DFT results

Within DFT (r2SCAN), Li2CrO3 (C2/m) is found to have a net spin moment of 0.00 μB per atom.
Within DFT (r2SCAN), Na3RhF6 (Fddd) is found to have a net spin moment of 0.00 μB per atom.